Simulation summary

When the (111) surface of Cu3Zn in Pm-3m (6.3 Å film) is calculated with DFT-HSE06 (remark: doubtful: it includes the strain energy of another functional's geometry), the surface energy is 1.17 J/m². We ran DFT-HSE06 on F on the O site (site 3 of 3) in WO₃ (tungstic oxide) in P2₁2₁2₁ (1/24 substitution) (remark: doubtful) and found that its substitution energy is -0.98 eV. We ran DFT-PBEsol on Co₄Pt (110) in I4/m (film 12.0 angstroms in thickness) and found that its work function is 4.35 eV. When Pd substituting for Au (next to 2 Au and 10 Cu) in Au3Cu13 in Amm2 (1 in 6) is calculated with DFT-PBEsol, the density of states within about 0.4 eV of the Fermi level is 0.300 states/eV per atom.